First-principles data

[DFT (r2SCAN)] ZrCo4Rh5 (P4/m): net moment = 1.1 μB per atom
[r2SCAN+U+rVV10] Fr4MnCl6 (I4/mmm): largest atomic moment = 4.48 μB, magnetisation = 0.00 T, lead of parallel spins over the best other order = -27 meV per magnetic atom
[DFT (r2SCAN)] MgNi3S4 (R-3m): net moment = 0.0 μB per atom
[DFT (r2SCAN)] rock-salt WC: energy of formation = 0.3 eV per atom [lab value: WC (hexagonal, P-6m2): formation enthalpy -9.1 kcal/mol]
[r2SCAN+rVV10] Ag2ScSbO5 (C2/c): energy of formation = -1.8 eV per atom
[DFT (r2SCAN)] Fe6NiRh4Ga (P4/mmm): volume = 13 Å³ per atom
[DFT (r2SCAN)] Ti24W32C39 (R-3m): shear modulus = 158.2 GPa, Young's modulus = 404 GPa
[DFT (r2SCAN)] ZrFeSi (P-62m): density = 6.32 g/cm³, energy above competing phases = 29 meV/atom, cohesive energy = 5.68 eV/atom, states at Fermi level = 0.43 per eV per atom
[r2SCAN+rVV10] Mg3WP4 (P-1): density = 4.27 g/cm³, energy above competing phases = 97 meV/atom, cohesive energy = 4.07 eV/atom
[DFT (r2SCAN)] TiTe (P4/nmm): net moment = 0.0 μB per atom
[r2SCAN+rVV10] Ti3As4 (C2/m): theoretical band gap = 0.0 eV
[hybrid DFT (HSE06)] RbLaReTcO6 (C2/m): energy of formation = -2.1 eV per atom
[r2SCAN+rVV10] Ga(HF2)F2 (Immm): energy of formation = -2.4 eV per atom
[DFT (r2SCAN)] SrMo2O5 (Cm): largest atomic moment = 0.63 μB, magnetisation = 0.00 T, size of the spin polarisation at Fermi level = 0.00 %
[hybrid DFT (HSE06)] Cd2CoO4 (Fddd): net moment = 0.0 μB per atom
[DFT (r2SCAN)] Ruddlesden-Popper Ba2ZrO4 (I4/mmm): density = 6.02 g/cm³, cohesive energy = 6.40 eV/atom
[PBEsol+DMFT at 600 K with a fixed double counting] Zr4Ru (I4/m): magnetic ions' share of the states at the poorer edge of the gap by DMFT, taken as 0 if there is no gap or a wide band sets it = 0.00 %
[r2SCAN+U] La2FeVO6 (P-1): shear modulus = 55 GPa, Young's modulus = 149 GPa
[r2SCAN+rVV10] AgAu6Zn2Al (P4/mmm): shear modulus = 27 GPa, Young's modulus = 76 GPa
[r2SCAN+rVV10] In2RuMoSe6 (P-1): volume = 25 Å³ per atom
[r2SCAN+U] Ni2Al2O5 (P-1): largest atomic moment = 1.69 μB, magnetisation = 0.00 T, lead of parallel spins over the best other order = -44 meV per magnetic atom
[DFT (r2SCAN)] TiWB2 (I41md): volume = 10 Å³ per atom
[DFT (r2SCAN)] BaLa2Ga2As4 (Pc): energy of formation = -1.2 eV per atom
[DFT (r2SCAN)] LiMn2In (F-43m): shear modulus = 42 GPa, Young's modulus = 102 GPa